Calculated properties

bare, unpassivated (0001) surface of the α polymorph of Al₂O₃, Ru atom (bonded to 10 C, and to Al of the surface) of intact adsorbed Ru(EtCp)2, adsorbate coverage of 0.73 per nm² by r2SCAN on r2SCAN+rVV10 geometries → Ru Bader charge (ground state) 0.38 e, q_Bader(Ru) with the core hole (hole charge included) 0.20 e, screening electrons gained by the adsorbate with the core hole (Bader count, which overstates charge transfer) 0.12
Ru(0001)-(2×2) with 0.25 ML of O in hcp sites, surface Ru atom (bonded to 9 Ru, and to N of the adsorbate; 1.1 Å below the adsorbate-free surface's top heavy atom) beside the adsorbed product of the step Ti(NMe2)4 → Ti(NMe2)3* + NMe2*, adsorbate coverage of 0.99 per nm² by r2SCAN on r2SCAN+rVV10 geometries (remark: the product may have lower forms) → Ru Bader charge (ground state) 0.15 e, q_Bader(Ru) with the core hole (hole charge included) -0.16 e
clean (110) surface of RuAl, surface Ru atom (bonded to 6 Al and 4 Ru, and to Si of the adsorbate; 0.1 Å above the adsorbate-free surface's top heavy atom) beside reacted SiH2 (split into SiH (on Ru) and H (on Ru)), adsorbate coverage of 1.00 per nm² by r2SCAN on r2SCAN+rVV10 geometries (remark: other products may be lower) → Ru Bader charge (ground state) -1.99 e, q_Bader(Ru) with the core hole (hole charge included) -1.82 e
Ru atom inserted into amorphous Si₃N₄, charge: +1, configurational average over supercells by r2SCAN (remark: a learned potential made the glass) → Ru Bader charge, transition-state configuration of migration 0.31 e, net spin moment at the migration saddle point 1 μ_B, shortest interatomic distance to Ru at the migration transition state 2.00 Å, strain energy of the glass at the transition state of migration 2.61 eV
Ru atom inserted into amorphous La₂O₃, q = -1, ensemble mean over amorphous models, lowest-energy site in each by r2SCAN (remark: a learned potential made the glass; charge or spin leaves the guest in some cells) → Bader partial charge of ruthenium -0.34 e, total magnetization 1 μ_B
TiTaN₂ (space group #141), Ru(Ta), ordered phase of the alloy by r2SCAN → partial charge on ruthenium from Bader analysis 0.19 e, Ru magnetic moment 0.0 μ_B, Ω_rel 4.7 Å3, shortest Ru-N interatomic distance 1.95 Å, shortest Ru-Ti interatomic distance 2.49 Å
TiN (space group #225), vacancy-mediated migration of Ru, on the Ti sublattice, in a pair with one Ti vacancy by r2SCAN → Bader charge of Ru in the lowest-energy configuration 0.97 e, magnetic moment of the ruthenium atom in the minimum-energy configuration 0.0 μ_B, ΔV_rel (ground state) -2.6 Å3, shortest Ru–N interatomic distance in the most stable configuration 2.12 Å
hydroxylated m-HfO₂(-111) with terminal and bridging OH coverages of 2.3 and 2.3 nm⁻², Ru atom (bonded to 7 C) of intact adsorbed tricarbonyl(2,3-dimethylbutadiene)ruthenium, adsorbate coverage of 0.76 per nm² by r2SCAN on r2SCAN+rVV10 geometries → Ru Bader charge (ground state) 0.75 e, q_Bader(Ru) with the core hole (hole charge included) 0.37 e, screening electrons gained by the adsorbate with the core hole (Bader count, which overstates charge transfer) 0.08
hydrogen-passivated Si(100)-2×1 surface with a single H on every dimer atom, Ru atom (in C5H5Ru; bonded to 5 C, and to 3 Si of the surface) of the adsorbed product of the step Si-H* + RuCp2 → Si-Ru(C5H5)* + CpH, adsorbate coverage of 0.85 per nm² by r2SCAN on r2SCAN+rVV10 geometries (remark: the product may have lower forms; less sure, as electrons probably drifted into a level that the hole pulls down) → q_Bader(Ru) with the core hole (hole charge included) -0.43 e, screening electrons gained by the adsorbate with the core hole (Bader count, which overstates charge transfer) 0.87
bare (-111) surface of monoclinic ZrO₂, Ru atom (bonded to 10 C) of intact adsorbed Ru(EtCp)2, adsorbate coverage of 0.75 per nm² by r2SCAN on r2SCAN+rVV10 geometries → Ru Bader charge (ground state) 0.59 e, q_Bader(Ru) with the core hole (hole charge included) 0.36 e, screening electrons gained by the adsorbate with the core hole (Bader count, which overstates charge transfer) 0.10
Ru atom inserted into amorphous HfSiO₄, q = +3, ensemble mean over amorphous models, lowest-energy site in each by r2SCAN (remark: a learned potential made the glass) → Bader partial charge of ruthenium 1.55 e, total magnetization 1.7 μ_B
an extra Ru atom in amorphous SiBCN with 8% H, charge 0, mean over cells by r2SCAN (remark: the glass is a bond-switching model; a saddle is unconfirmed; an electronic state is unsure) → Ru Bader charge, transition-state configuration of migration 0.27 e, net spin moment at the migration saddle point 0.7 μ_B, shortest interatomic distance to Ru at the migration transition state 2.06 Å, strain energy of the glass at the transition state of migration 0.81 eV
CoSi2 (space group Fm-3m), Ru migration by the vacancy mechanism, on Co's site, paired with a vacancy of Co by r2SCAN → net Bader charge of the Ru atom in the transition state -1.46 e, Ru magnetic moment at the saddle point 0.0 μ_B, relaxation volume at the saddle point 9.6 Å3, closest Ru-Si contact in the saddle-point configuration 2.35 Å, closest Ru-Co contact in the saddle-point configuration 2.74 Å
Ta₄N₃ (space group #139), Ru(N), ordered alloy, ground-state site among the inequivalent ones by r2SCAN → partial charge on ruthenium from Bader analysis -1.66 e, Ru magnetic moment 0.0 μ_B, Ω_rel 15.3 Å3, shortest Ru-Ta interatomic distance 2.37 Å
single ruthenium atom on free-standing graphene with a V2(555-777) defect, relaxed adsorption geometry by r2SCAN+rVV10 → Bader partial charge of ruthenium 0.50 e, Ru magnetic moment (Hirshfeld) 0.00 μ_B, total magnetization 0 μ_B, nearest-neighbour Ru–C distance 1.92 Å
Ru atom inserted into amorphous HfAl₂O₅, q = +1, ensemble mean over amorphous models, lowest-energy site in each by r2SCAN (remark: a learned potential made the glass) → Bader partial charge of ruthenium 0.62 e, total magnetization 1 μ_B
lone Ru atom on unsupported monolayer 1H-MoS₂ with one S vacancy on the upper face, under 4% in-plane biaxial tension, adsorption from the upper side, relaxed by r2SCAN+rVV10 → Bader partial charge of ruthenium 0.06 e, Ru magnetic moment (Hirshfeld) 1.90 μ_B, total magnetization 2 μ_B, nearest-neighbour Ru–Mo distance 2.61 Å
amorphous SiO₂ bearing 4.1 silicon-bound CH₃ groups per square nanometer, Ru atom (in O4Ru; bonded to 4 O) of reacted RuO4 (turned into CH3O4Ru (with CH3 from the slab, on Si)), adsorbate coverage of 0.69 per nm² by r2SCAN on r2SCAN+rVV10 geometries (remark: one small patch, and a learned potential made the glass; other products may be lower; less sure, as electrons probably drifted into a level that the hole pulls down) → q_Bader(Ru) with the core hole (hole charge included) 1.55 e, screening electrons gained by the adsorbate with the core hole (Bader count, which overstates charge transfer) 0.42
MoN (space group #62), vacancy-mediated migration of Ru, Mo-site substitution plus Mo vacancy, b < c < a cell convention by r2SCAN → Bader charge of Ru in the lowest-energy configuration 0.94 e, magnetic moment of the ruthenium atom in the minimum-energy configuration 0.0 μ_B, ΔV_rel (ground state) -6.2 Å3, shortest Ru–N interatomic distance in the most stable configuration 2.06 Å
WC (space group #187), vacancy-mediated migration of Ru, on the W sublattice, in a pair with one W vacancy by r2SCAN → Bader charge of Ru in the lowest-energy configuration 0.58 e, magnetic moment of the ruthenium atom in the minimum-energy configuration 0.0 μ_B, ΔV_rel (ground state) -3.7 Å3, shortest Ru–C interatomic distance in the most stable configuration 2.21 Å
Ru atom inserted into amorphous W₃₆Si₁₄N₅₀, starting positions at the largest voids, after relaxation, mean over sites by r2SCAN (remark: a learned potential made the glass) → QTAIM charge of Ru at the saddle point of the hop with the smallest migration barrier 0.17 e, atoms-in-molecules (AIM) volume of Ru at the saddle of the easiest diffusion jump 17.0 Å3, on-site magnetic moment of ruthenium at the saddle point of the lowest-activation-energy hop 0.1 μ_B, Ru nearest-neighbor distance in the transition state of the easiest hop 2.04 Å
TiC (space group #225), Ru(C) by r2SCAN → partial charge on ruthenium from Bader analysis -0.68 e, Ru magnetic moment 0.0 μ_B, Ω_rel 15.3 Å3, shortest Ru-Ti interatomic distance 2.20 Å, shortest Ru-C interatomic distance 2.29 Å